First-principles data

At the TASK level, a (110)-oriented surface of NbPt2 [I4/mmm] (9.6 Å film) shows an E_vac − E_F of 4.4 eV.

At the DFT (PBEsol) level, Au on the Ni site in Ru3Ni [P-6m2] (1 in 9) shows a N(E) within ~0.4 eV of E_F of 1.002 states/eV per atom.

At the WC level, Fe on the Mn site in Mn2Cr3GaS8 [R-3m] (1 in 4) shows a net spin magnetization integrated over the cell of 1 Bohr magnetons and a maximum site-projected spin moment of 4.369 Bohr magnetons.

According to hybrid DFT (HSE06), P on the S site (3-fold site) in HfSnS2Se2 [C2] (1 in 8) has a calculated widest band gap in the vicinity of the Fermi level of 0.408 eV and a calculated E_gap (HOMO-LUMO) of 0.000 eV.

According to DFT (LDA), Sb on the Sn site in TiSnTe4 [I-4] (1 in 5) (remark: doubtful: it includes the strain energy of another functional's geometry) has a substitution energy E_sub of 0.6 eV.

According to GAM, Zn substituting for Al in VNi2Al [Fm-3m] (1 in 8) has a substitution energy E_sub of 0.9 eV.

According to DFT (r2SCAN), a (001)-oriented surface of BaCaPt [P4/nmm] (16.1 Å film) has a γ_surf of 0.3 J/m².

At the DFT (PBEsol) level, a (110)-oriented surface of NH4At [P-43m] (15.4 Å film) shows a γ_surf of 0.1 J/m².

At the PET-OMat-S (machine-learned potential) level, a neutral Ti vacancy in TiRhCoZn [F-43m] (32-atom cell, from the pure elements) shows a formation energy E_f of 3.6 eV.

At the PET-OMat-S (machine-learned potential) level, Hf3Se [Cmcm] shows a ΔE_f of -0.5 eV atom⁻¹.

According to DFT (LDA), a (001)-oriented surface of SrGeN2 [P21/c] (5.2 Å film) (remark: doubtful: it includes the strain energy of another functional's geometry) has a γ_surf of 1.3 J/m².

According to DFT (r2SCAN), a (11-20)-oriented surface of HfNbCSn [P-3m1] (4.9 Å film) has an E_vac − E_F of 3.5 eV.

At the hybrid DFT (HSE06) level, RhSnPb [Ima2] shows a N(E) within ~0.4 eV of E_F of 0.380 states/eV per atom and an enthalpy of mixing ΔH_mix from the I4/mcm end members RhSn2 and RhPb2 of 21.03 meV/atom.

According to hybrid DFT (HSE06), a neutral Ga vacancy in ZrRuCoGa [F-43m] (32-atom cell, from the pure elements) (remark: doubtful: it includes the strain energy of another functional's geometry) has a formation energy E_f of 5.4 eV.

According to PBEsol+D3(BJ), the (100) surface of AlB2P2As [I-4m2] (8.6 Å film) has an E_vac − E_F of 4.9 eV.

According to DFT (PBEsol), a (110)-oriented surface of BaCuSn [C2/m] (8.3 Å film) has a N(E) within ~0.2 eV of E_F of 0.772 states/eV per atom.